First-principles data

According to HSE06 hybrid DFT, Mn on Ga's site next to Si on Ga's site in wurtzite GaN [P63mc] (charge 0, spin 5/2, about Cs symmetry, nucleus: Ga with 4 N at 1.91 to 1.96 Å, 3.18 Å from the atom with the most spin) (remark: the isotropic part lacks core polarization) has an A_iso(⁶⁹Ga) of 8.27 MHz and an axial hyperfine coupling constant b of ⁶⁹Ga (with A∥ = a + 2b) of 0.63 MHz.